When pseudomorphic Zn on clean MgO(100) is calculated with PBEsol (remark: the same calculation in r2SCAN+rVV10 missed its lab check on wetting), the layer 1 addition energy per atom, relative to the equilibrium bulk metal (negative: wets) is 0.78 eV, the ΔEf (ML 2) per atom vs. unstrained bulk metal is 0.12 eV, the ΔEf (ML 3) per atom vs. unstrained bulk metal is 0.09 eV, the surface energy change Δγ at 1 ML, with the film metal referenced to its bulk is 1.43 J/m2 and the Eb per atom at 1 ML vs. free atoms (positive = bound) is 0.80 eV.
We ran RPBE//rev-vdW-DF2 on cyclo[CH(O)CH2CH2CHCHCH2CH2CH]_ad + O_ad → cyclo[CCH2CH2CH(O)CHCH2CH2CH]_ad + OH_ad on the (211) surface of Rh and found that its ΔE‡ from the separately adsorbed reactants is 1.41 eV.
When N on O's site in a stack of amorphous Al2O3 between W(110) electrodes with 6.2 more O per nm² (8.8 Å from the electrode's outer plane at interface 1, in the amorphous Al2O3, at a site bonded to 3 Al, 8.8×10¹³ per cm²) is calculated with LAK (remark: one site in one model; includes another atom's leaving its site; unstable Bader basins), the number of electrons transferred from the defect to the electrode (Bader) is -0.50 and the Bader partial charge of N is -2.48 e.
When a free pair of neutral fluorine and tungsten atoms (head-on approach along the lowest potential curve found, at the stated c.m. energy) is calculated with scalar-relativistic r²SCAN (remark: not checked against measurements), the distance of closest approach at 300 eV is 0.694 Å, the distance of closest approach at 1000 eV is 0.4947 Å and the distance of closest approach at 3000 eV is 0.3381 Å.
When an arsenic substitutional on gallium (AsGa) in ZnInGaO4 (space group No. 160) (ordered structure, neutral charge state, defect concentration 1×10²⁰ cm⁻³) is calculated with PBEsol (partly with r²SCAN force constants) + T-matrix and Boltzmann transport (remark: the same calculation in r2SCAN missed its lab check; the real, disordered material conducts heat much less well), the average defect scattering rate of 0.5 THz phonons from mass contrast alone is 3.4e-05 ns⁻¹, the average defect scattering rate of 1 THz phonons from mass contrast alone is 0.00054 ns⁻¹, the average defect scattering rate of 1.5 THz phonons from mass contrast alone is 0.0029 ns⁻¹, the average defect scattering rate of 2 THz phonons from mass contrast alone is 0.0091 ns⁻¹, the average defect scattering rate of 3 THz phonons from mass contrast alone is 0.023 ns⁻¹ and the average defect scattering rate of 4 THz phonons from mass contrast alone is 0.20 ns⁻¹.
We ran PBEsol on HSE06 geometries on the vacancy-yttrium pair (VO–YHf) in baddeleyite-type HfO2 (charge 0, spin 1/2, on the O site with 3 Hf at a mean 2.08 Å, about C1 symmetry, nucleus: O with 3 Hf at 2.05 to 2.11 Å, 2.11 Å from the atom with the most spin) (remark: the sign means little, as η is near 1) and found that its eQV_zz/h at the ¹⁷O nucleus is 1.09 MHz.
When aqueous-phase Si–N bond breaking by H3PO4 in silicon nitride modeled by the Si(OH)2F-NHSiH3 cluster (3 extra explicit H2O, [etchant] = 1 M, associative pathway) is calculated with r²SCAN-D4/SMD//B3LYP-D4 (remark: this method missed its lab check; ωB97M-V's Si-N barriers are far below those from measured etch rates), the effective activation Gibbs energy at 25 °C (maximum rise above the lowest preceding minimum, reactants included) is 26.4 kJ mol⁻¹ and the log10 of the Eyring rate constant per bond (s⁻¹) at 25 °C and 1 M etchant is 8.2.
We ran r²SCAN-D4/SMD//B3LYP-D4 with no outer waters on the aqueous conversion of [Pb(H3SiO4)(H2O)3]⁺ (distorted seesaw, singlet, ligand bound by 1 O, protonated at O ×3) to [Pb(H3SiO4)(H2O)4]⁺ (square pyramidal, singlet, ligand bound by 1 O, protonated at O ×3) (balanced by liquid water; ligand, in any protonation state: silicate) (remark: not checked against measurements) and found that its standard-state Gibbs free energy change (25 °C) is 7.5 kJ mol⁻¹.
We ran r²SCAN+rVV10//rev-vdW-DF2 on cyclo[CCCHCHCHCH]* + * → cyclo[CCCCHCHCH]* + H* over Ir(111) (remark: the same calculation in rev-vdW-DF2 missed its lab check) and found that its forward barrier Ea,fwd, referenced to the adsorbed reactant is 1.09 eV.
We ran RPBE+D4 on O at the Ir(111)/bilayer graphene coincidence interface (1 solute atom/0.83 nm², supercell matching 13:16 surface cells, rotation θ = 13.9°, ε(graphene) = -0.5%, -0.5%) (remark: the same calculation in r2SCAN missed its lab check; an idealized interface, with no sites tried inside the graphene) and found that its Rice-Wang embrittlement energy per solute atom, signed negative for embrittlers and positive for cohesion enhancers, solute ending up on the Ir fracture surface is -0.33 eV.
We ran B2GP-PLYP-D3(BJ)//ωB97X-D3(BJ) on the gas-phase dissociation Mo(EtCp)(NO) → Mo(EtCp) + NO (remark: not checked against measurements; a ground state's spin is unsure; spin-contaminated) and found that its BDE at 0 K is 3.38 eV.
We ran harmonic transition-state theory on rev-vdW-DF2 on Rh(C2H5)Cl2* dissociation to Rh(C2H4)Cl2* + H* on the RhAl(110) surface exposing both Al and Rh (remark: this method missed its lab check on barriers) and found that its log10 kf(200 °C) in s⁻¹ is 5.1, its log10 kf(300 °C) in s⁻¹ is 6.5, its log10 kf(400 °C) in s⁻¹ is 7.6 and its log10 of the backward rate constant in site⁻¹ s⁻¹ at 300 °C and unit coverages is 4.0.
When a stack of α-In2Se3-type Ga2Se3 (fourfold side up), α-In2Se3-type Ga2Se3 (fourfold side down) and α-In2Se3-type Ga2Se3 (fourfold side down) (bottom to top) in AcBbA BcCaB CaAbC stacking (sites lettered from the bottom, anions in capitals) is calculated with HSE06 on r²SCAN+rVV10 geometries (remark: not checked against measurements), the calculated energy band gap is 0.40 eV.
When an O atom (bonded to 2 In and 1 Ga at 1.80 to 2.09 Å) in amorphous In-Ga oxide (In:Ga = 1:2) (defect-free, quenched sample 2) is calculated with r²SCAN with semicore states (remark: such values missed their lab check; a learned potential made the glass; the sign means little, as η is near 1), the C_Q(¹⁷O) is -4.52 MHz.
We ran PBE0-D3(BJ)//ωB97X-D3(BJ) on the gas-phase dissociation Zr(CF3)(OMe)3 → Zr(OMe)3 + CF3 (remark: not checked against measurements) and found that its BDE at 0 K is 3.08 eV.
When gaseous Nb(SH)2 (name: bis(sulfanyl)niobium) is calculated with B2GP-PLYP-D3(BJ)//ωB97X-D3(BJ) (remark: the doublet is spin-contaminated, so the true gap may differ much), the ΔE_elec (doublet − quartet) is 0.38 eV.
We ran HSE06 on near-interfacial V_O defect with one S atom added, a-HfO2 on a-In3GaZn2O8 (0.5 Å from interface 1 on the amorphous In3GaZn2O8 side) (remark: one site in one model) and found that its net spin polarization N↑ − N↓ in charge state +4 is 0.00 Bohr magnetons, its d(S–O), shortest bond of the S atom, q = +4 is 1.507 Å and its q_IAO(S), charge state +4 is 0.91 e.
When the reaction NbF5(g) + 2 SiCl4(g) + 13/2 H2(g) → NbSi2(s) + 8 HCl(g) + 5 HF(g) is calculated with CCSD(T) with measured sublimation enthalpies and rev-vdW-DF2's formation energy of the solid, the ΔH_298K for the reaction is 7.72 eV.
We ran ωB97M-V without VV10//ωB97X-D3(BJ) on gaseous GaMe2(NHtBu) (name: (tert-butylamido)dimethylgallium) (remark: not checked against measurements) and found that its isotropic static electronic polarizability is 17.0 Å3.
When β-phase Si3N4(0001) with 6.0 OH and 6.0 NH per square nanometre and SiH4 adsorbed on it (undissociated, 0.67 molecules/nm²) is calculated with r²SCAN+rVV10 (remark: the surface is metastable, as it has a lower form), the q_ads (Bader, net) is 0.02 e and the adsorption-induced vacuum level shift is -0.09 eV.
When interfacial Mn in the Cu(111)/Ta-TaN(0001) coincidence interface (Ta-terminated TaN, WC structure type) (solute at the most open of the Cu sites, 0.66 nm² of interface per solute, matching 4:3 surface unit cells, rotated 30°, TaN at -0.6% and -0.6% strain) is calculated with r2SCAN (remark: not checked against measurements; an idealized interface, with no sites tried inside the TaN), the dopant or impurity segregation energy, bulk Cu substitutional site as zero (negative if trapped) is -0.02 eV.
When MAX-phase Zr2InN (r2SCAN-optimized geometry) is calculated with HSE06, the (ρ₀λ)_a, constant mean free path is 19.6 ×10⁻¹⁶ Ω m², the product of bulk resistivity and electron mean free path for current along c, with constant mean free path is 16.2 ×10⁻¹⁶ Ω m² and the ρλ product (constant mean free path, from the direction-averaged conductivity) is 18.3 ×10⁻¹⁶ Ω m².
When a selenium substitutional on oxygen (SeO) in ZnO (charge +2, atom: O with 1 Se at 1.94 Å and 3 Zn at 2.02 to 2.12 Å, 1.9 Å from the defect) is calculated with PBEsol ΔSCF on r²SCAN geometries (remark: such values missed their lab check; less sure, as charge may have moved towards the hole), the O 1s core-level shift (CLS) referenced to the ideal bulk crystal is 1.54 eV.
We ran r²SCAN with half a core hole on an O atom (neighbours Ga at 1.87 Å (which has 4 O), Ga at 1.91 Å (4 O), In at 2.22 Å (6 O), In at 2.46 Å (6 O); 2.22 Å from the defect) at an O vacancy (charge +2; the missing O was bonded to 1 In and 2 Ga; nearest metals Ga at 2.0 Å, In at 2.1 Å, Ga at 2.3 Å, Zn at 2.7 Å and In at 3.4 Å) in amorphous In-Ga-Zn oxide (In:Ga:Zn = 3:1:1) (remark: such values missed their lab check; a learned potential made the glass) and found that its O K-edge absorption onset shift relative to the same atom without the defect is 0.07 eV and its ΔE_centroid (O K-edge XAS, relative to the same atom without the defect) is -0.09 eV.